Simulation summary

formula, system, method, remark, avg. bond length (stretching bonds) [Å], longitudinal interatomic force constant (Cartesian IFC) of the bond [eV/Å²]
(101)-oriented alpha-cristobalite SiO₂ with 4.9 Q3 Si-OH surface sites per nm², "band of the antisymmetric Si-O stretch of O bonded to two Si (one mode per cell) at the reacting site after the step O-H* + SiMe3(NEt2) → O-SiMe2(NEt2)* + CH4, 1.6 nm² cell", r2SCAN+rVV10, the product may have lower forms, 1.620, 26.2